Computed values

## La2NScSn (P4/mmm)
vdW-DF results
mean atomic volume: 25.2 Å³/atom

## In4N3Te (Pm-3m)
DFT (PBEsol) results
average DOS within approximately ±0.4 eV of the Fermi level: 0.140 states/eV per atom
GH: 56.05 GPa
E_Hill: 141.5 GPa
highest Gamma-point phonon wavenumber of the calculated cell: 305.4 cm⁻¹
polycrystalline Poisson's ratio ν (Hill average): 0.262
longitudinal wave velocity of the polycrystalline aggregate: 4.825 km s⁻¹

## Al2AsP (Pmc2_1)
r2SCAN meta-GGA results
remark: without LO-TO splitting
maximum zone-center phonon frequency (no LO-TO splitting): 426 cm⁻¹

## AsP3Pt2 (P2_1)
LAK results
remark: doubtful: it includes the strain energy of another functional's geometry
E_form: -0.64 eV/atom

## In3Al2As2Bi3 (Imm2)
HSE06 hybrid DFT results
computed bandgap energy: 0.00 eV

## Mg2SeTe5Zn4 (P3m1), keeping the Cd2Zn4SeTe5 lattice
TASK results
computed direct band gap: 1.998 eV

## CoMnRhTa (I-4m2)
DFT (PBEsol) results
net magnetization: 0.00 μ_B/atom

## C4HfTi3 (Pm-3m)
DFT-LDA results
E_form: -0.94 eV/atom

## PtS2Se2Ti (P3m1), uniaxial [1-100] strain of -1%
rVV10 results
average DOS within approximately ±0.2 eV of the Fermi level: 0.216 states/eV per atom
E(ε) − E(0): 0.716 meV/atom
uniaxial tensile stress (negative in compression): -1.070 GPa

## AgCaLaSe3 (P2_1/m)
rSCAN results
computed direct band gap: 1.496 eV

## Au5Ge (C2/m)
HSE06 hybrid DFT results
remark: doubtful: it relaxed to a cell whose proportions differ from the given one's by over 8%
computed bandgap energy: 0.00 eV

## In2Ga3As3Bi2 (R3m)
HSE06 hybrid DFT results
average DOS within approximately ±0.2 eV of the Fermi level: 0.081 states/eV per atom

## GeV (P2_13)
HISS results
remark: without LO-TO splitting
maximum zone-center phonon frequency (no LO-TO splitting): 350 cm⁻¹

## CuHfNiRh (Pmmm), biaxial ε∥ = -0.8%, (001) plane
r2SCAN meta-GGA results
mean atomic volume: 13.7 Å³/atom

## Sb4AlNAs4 (I-4), on the lattice of Sb4GaNAs4
AM05 results
average DOS within approximately ±0.2 eV of the Fermi level: 0.203 states/eV per atom

## Ge3Mo2Si5W2 (P4mm)
r2SCAN meta-GGA results
average DOS within approximately ±0.4 eV of the Fermi level: 0.132 states/eV per atom

## Cu3Au-type HfPt3
DFT-LDA results
remark: without LO-TO splitting
maximum zone-center phonon frequency (no LO-TO splitting): 173 cm⁻¹

## InIrOsTi (F-43m)
PET-OMAD-S (machine-learned potential) results
GH: 99.47 GPa
E_Hill: 260.2 GPa
elastic modulus C11: 322.4 GPa
elastic modulus C12: 177.9 GPa
elastic modulus C44: 123.2 GPa
polycrystalline Poisson's ratio ν (Hill average): 0.308

## P4Te3 (R-3m)
DFT-LDA results
lowest optical-branch frequency at the BZ center (negative for an imaginary mode): 65.70 cm⁻¹

## CdHg2S4Zn (Cm), uniaxial [100] strain of -1%
Stillinger-Weber (force field) results
E(ε) − E(0): 0.580 meV/atom
uniaxial tensile stress (negative in compression): -0.795 GPa

## Zr2PdSi2 (C2/m)
DFT (PBEsol) results
mean atomic volume: 16.6 Å³/atom

## Ag2Te4ZnZr (I-4)
SevenNet-l3i5 (machine-learned potential) results
lowest optical-branch frequency at the BZ center (negative for an imaginary mode): 19.91 cm⁻¹

## NiRh2Ti3 (P4/mmm)
vdW-DF-cx results
remark: doubtful: it includes the strain energy of another functional's geometry
E_form: -0.64 eV/atom

## AgBaGaGe2 (I-4m2)
HSE06 hybrid DFT results
average DOS within approximately ±0.2 eV of the Fermi level: 0.245 states/eV per atom

## GeTiZr (Ima2)
DFT (PBEsol) results
longitudinal wave velocity of the polycrystalline aggregate: 6.151 km s⁻¹
S-wave velocity of the polycrystalline material: 3.667 km s⁻¹
Debye temperature from elastic constants: 463.8 K

## Br6HfRu (P-31m)
PET-MAD-S 1.6+D3(BJ) (machine-learned potential) results
K0: 15 GPa

## Pd2AgAl (P4/mmm)
PET-OMat-S (machine-learned potential) results
GH: 47.70 GPa
E_Hill: 127.2 GPa
elastic modulus C11: 186.8 GPa
elastic modulus C12: 87.30 GPa
elastic modulus C13: 106.2 GPa
elastic modulus C33: 169.5 GPa

## BaNiF6 (barium hexafluoronickelate(IV)) (R-3m), uniaxial [1-100] strain of +2%
SevenNet-0+D3(BJ) (machine-learned potential) results
mean atomic volume: 13.9 Å³/atom

## LaSeSnY (R3m)
PET-MAD-S 1.6 (machine-learned potential) results
E_form: -1.49 eV/atom

## BaGeMg4Si2 (P4/mmm)
PET-OMat-S (machine-learned potential) results
remark: without LO-TO splitting
maximum zone-center phonon frequency (no LO-TO splitting): 354 cm⁻¹

## PtGaGe (F-43m)
DFT (PBEsol) results
average DOS within approximately ±0.2 eV of the Fermi level: 0.331 states/eV per atom
average Fermi velocity: 9.177 10⁵ m/s
GH: 25.12 GPa
E_Hill: 70.83 GPa
elastic modulus C11: 157.1 GPa
elastic modulus C12: 118.0 GPa

## AlAs3Ga4P2 (R3m), +3% equibiaxial strain in (0001), other strain components zero
HSE06 hybrid DFT results
avg. NN distance rNN: 2.442 angstrom
shortest P–neighbor distance in the first coordination shell: 2.388 angstrom
maximum distance from P to its first-shell neighbors: 2.465 angstrom